Al$_2$GaNP$_2$ (P3m1, #156), (0001) in-plane biaxial strain of +1% by r2SCAN => strain-induced change in total energy 2.300 meV/atom, mean biaxial stress (tension positive) 2.217 GPa
CuKH$_2$ (C2/m, #12), under uniaxial strain of +1% in the [001] direction by PBEsol => strain-induced change in total energy 0.176 meV/atom, uniaxial stress (tension positive) 0.373 GPa
MgAgCsTe$_2$ (I$\bar{4}$m2, #119), under uniaxial strain of -1.5% in the [100] direction by PBEsol+D3(BJ)-ATM => strain-induced change in total energy 1.049 meV/atom, uniaxial stress (tension positive) -0.744 GPa
AlIn$_3$As$_2$Sb$_2$ (Pmm2, #25), under uniaxial strain of +3% in the [010] direction, other dimensions fixed by r2SCAN => strain-induced change in total energy 7.840 meV/atom, uniaxial stress (tension positive) 2.622 GPa
magnesium metasilicate (C2/m, #12), under biaxial strain of +2.4% in the (001) plane, other dimensions fixed by r2SCAN => strain-induced change in total energy 11.40 meV/atom, mean biaxial stress (tension positive) 7.592 GPa
Co$_2$LaB$_2$ (I4/mmm, #139), (001) in-plane biaxial strain of -2% by MACE-MPA-0 (machine-learned potential) => strain-induced change in total energy 8.991 meV/atom, mean biaxial stress (tension positive) -5.590 GPa
CsK2RbAu2P2 (Pm), +2% biaxial strain in the (001) plane by r2SCAN => strain-induced change in total energy 1.501 meV/atom, mean biaxial stress (tension positive) 0.370 GPa
TaNb5As2P4 (Imm2), -2% biaxial strain in the (001) plane by r2SCAN => strain-induced change in total energy 15.76 meV/atom, mean biaxial stress (tension positive) -7.605 GPa
PtSnHfSe$_6$ (R3, #146), (0001) in-plane biaxial strain of +2.4% by r2SCAN+D3(BJ) => strain-induced change in total energy 10.34 meV/atom, mean biaxial stress (tension positive) 2.724 GPa
γ-indium(II) selenide, (0001) in-plane biaxial strain of +2.4% by rev-vdW-DF2 => strain-induced change in total energy 6.746 meV/atom, mean biaxial stress (tension positive) 1.530 GPa
Al$_2$GaIn$_3$N$_6$ (P3m1, #156), (0001) in-plane biaxial strain of +1.2% by PET-OMAD-S (machine-learned potential) => strain-induced change in total energy 3.463 meV/atom, mean biaxial stress (tension positive) 3.462 GPa
HgCd$_4$S$_3$Te$_2$ (R3m, #160), strained +4.5% in shear between [11$\bar{2}$0] and [1$\bar{1}$00] by PBEsol+D3(BJ) => strain-induced change in total energy 2.655 meV/atom, τ$_{shear}$ 0.710 GPa
B19 PtV, under uniaxial strain of +3% in the [001] direction by MEAM (force field) => strain-induced change in total energy 11.47 meV/atom, uniaxial stress (tension positive) 7.737 GPa
K$_3$GeSe$_3$ (C2/m, #12), (010) in-plane biaxial strain of -2.4% by LDA => strain-induced change in total energy 5.689 meV/atom, mean biaxial stress (tension positive) -1.376 GPa
Lu2InSn3O6 (C2/m), -2% biaxial strain in the (010) plane by SevenNet-l3i5 (machine-learned potential) => strain-induced change in total energy 9.555 meV/atom, mean biaxial stress (tension positive) -4.889 GPa
AgNb$_8$ (I4/mmm, #139), (001) in-plane biaxial strain of -0.5% by PET-OMat-S (machine-learned potential) => strain-induced change in total energy 0.571 meV/atom, mean biaxial stress (tension positive) -1.006 GPa
GaIn$_2$P$_2$As (I$\bar{4}$m2, #119), (001) in-plane biaxial strain of -1.5% by PET-MAD-S 1.6+D3(BJ) (machine-learned potential) => strain-induced change in total energy 3.297 meV/atom, mean biaxial stress (tension positive) -1.480 GPa
Pb$_4$SnSeTe$_4$ (C2/m, #12), under uniaxial strain of +2% in the [001] direction, other dimensions fixed by r2SCAN => strain-induced change in total energy 2.635 meV/atom, uniaxial stress (tension positive) 1.262 GPa
SrBaO$_4$ (Cmmm, #65), under biaxial strain of +1% in the (100) plane, other dimensions fixed by r2SCAN => strain-induced change in total energy 1.724 meV/atom, mean biaxial stress (tension positive) 1.760 GPa
PtTiSi (F$\bar{4}$3m, #216), (110) in-plane biaxial strain of +1% by r2SCAN => strain-induced change in total energy 3.122 meV/atom, mean biaxial stress (tension positive) 3.079 GPa
BiCa (P6$_3$/mmc, #194), under biaxial strain of +1.6% in the (0001) plane, other dimensions fixed by HSE06 (remark: doubtful) => strain-induced change in total energy 4.841 meV/atom
delafossite CuInO2 (R-3m), +0.75% uniaxial strain along [11-20] by MACE-MPA-0 (machine-learned potential) => strain-induced change in total energy 0.267 meV/atom, uniaxial stress (tension positive) 0.795 GPa
SnSi$_3$ (P$\bar{6}$m2, #187), under uniaxial strain of +1% in the [0001] direction, other dimensions fixed by PET-OMat-S (machine-learned potential) => strain-induced change in total energy 1.041 meV/atom, uniaxial stress (tension positive) 1.417 GPa
L12 TiCo3 (Pm-3m), -2.4% biaxial strain in the (110) plane by MEAM (force field) => strain-induced change in total energy 15.35 meV/atom, mean biaxial stress (tension positive) -8.917 GPa
ZrSr$_6$O$_8$ (Fm$\bar{3}$m, #225), under uniaxial strain of +1.5% in the [111] direction by PBEsol => strain-induced change in total energy 1.682 meV/atom, uniaxial stress (tension positive) 2.127 GPa
Al$_2$CoY (Cmcm, #63), under uniaxial strain of +0.5% in the [100] direction by PET-OMat-S (machine-learned potential) => strain-induced change in total energy 0.109 meV/atom, uniaxial stress (tension positive) 0.383 GPa
Al$_2$Ga$_2$As$_3$Sb (Cmm2, #35), under uniaxial strain of +3% in the [010] direction, other dimensions fixed by PBEsol => strain-induced change in total energy 7.805 meV/atom, uniaxial stress (tension positive) 3.350 GPa
4H-carborundum, (10$\bar{1}$0) in-plane biaxial strain of -1.5% by OFR2 => strain-induced change in total energy 8.658 meV/atom, mean biaxial stress (tension positive) -8.593 GPa
SnGe$_3$ (R$\bar{3}$m, #166), under uniaxial strain of +3% in the [11$\bar{2}$0] direction by HSE06 => strain-induced change in total energy 7.240 meV/atom, uniaxial stress (tension positive) 2.965 GPa
AgAu$_2$Cu$_2$ (C2/c, #15), (001) in-plane biaxial strain of +0.75% by PET-OMat-S (machine-learned potential) => strain-induced change in total energy 0.725 meV/atom, mean biaxial stress (tension positive) 0.991 GPa
SnGe2Si5 (P-42m), +2% uniaxial strain along [001], other dimensions held by SG4 => strain-induced change in total energy 3.260 meV/atom, uniaxial stress (tension positive) 2.471 GPa
PbSnCd$_2$Ge$_2$P$_2$As$_2$ (P1, #1), (100) in-plane biaxial strain of +1.6% by MACE-MPA-0 (machine-learned potential) => strain-induced change in total energy 1.744 meV/atom, mean biaxial stress (tension positive) 0.658 GPa